crystal & symmetry & system & theory & remark & result \\
\hline
reaction MoCp2Cl2* → Mo(cyclo[CCHCHCHCH])CpCl2* + H* on Mo(110) precovered with 11.4 O per nm² & - & 1.75 nm² of surface per periodic cell & harmonic transition-state theory on rev-vdW-DF2 & this method missed its lab check on clean surfaces' barriers; the layer has a lower arrangement that the search missed; the layer rearranges into a higher form than its reference, and a lower one may exist; may be too fast, as any rise to the separated fragments isn't counted & log₁₀ of the forward rate constant k$_{f}$ (s⁻¹) at 200 °C -1.5; log₁₀ of the forward rate constant k$_{f}$ (s⁻¹) at 300 °C 1.0; log₁₀ of the forward rate constant k$_{f}$ (s⁻¹) at 400 °C 2.7 \\
oxidation of the Si–Ge bond in the SiGe cluster model SiH$_{2}$(GeH$_{3}$)-GeH$_{3}$ by HO$_{2}$⁻ in water & - & no additional explicit water molecules, 1 M etchant, stepwise oxidation & B3LYP-D4/C-PCM & this method missed its lab check; another path, with a much lower barrier, may be taken instead; with so few waters the barrier may be far off; ωB97M-V's barriers for Ge and SiGe are far above those from measured etch rates & increase in Gibbs energy at 25 °C across the pair of points setting the barrier in ωB97M-V 16.7 kJ/mol \\
(001)-oriented polar orthorhombic ZrO$_{2}$ (space group Pca2_1) between short-circuited (110)-oriented molybdenum electrodes & - & 8 cation planes thick, bcc Mo strained to fit the film, abrupt single-domain model, polarization counted from cubic fluorite, with 1/2 H added for each outermost cation at its top interface, polarized away from the top interface, planes counted from the interface that the polarization points away from & r2SCAN+rVV10 & not checked against measurements & layer-projected DOS at the Fermi energy, cation layer 1 0.083 per eV per cation; layer-projected DOS at the Fermi energy, cation layer 2 0.0056 per eV per cation; layer-projected DOS at the Fermi energy, cation layer 3 0.00027 per eV per cation; layer-projected DOS at the Fermi energy, cation layer 4 2.3e-05 per eV per cation; layer-projected DOS at the Fermi energy, cation layer 5 4.8e-05 per eV per cation; layer-projected DOS at the Fermi energy, cation layer 6 0.00062 per eV per cation \\
AlV$_{2}$C & P6$_{3}$/mmc, hexagonal & Ir at the Al position (Ir$_{\mathrm{Al}}$) & RPBE on r2SCAN geometries & not checked against measurements & heat of solution of iridium (references: bulk Ir and bulk Al) -0.05 eV \\